With r²SCAN molecular dynamics, we obtain for one impact of a neutral 25 eV Kr atom on uncovered TiN(100) substrate (incident along the normal, on a line that passes 1.08 Å from N at the top and 1.12 Å from Ti 0.2 Å below the top, slab at 0 K) (remark: one trajectory, not a mean) a largest depth attained by Kr along the inward normal from the uppermost host atom (negative above it) of -0.51 Å, a closest-approach distance r_min of the projectile to any nitrogen atom of 2.05 Å, a closest-approach distance r_min of the projectile to any titanium atom of 1.86 Å, a max. recoil energy (target Ti atoms) of 6.07 eV and a max. recoil energy (target N atoms) of 1.68 eV.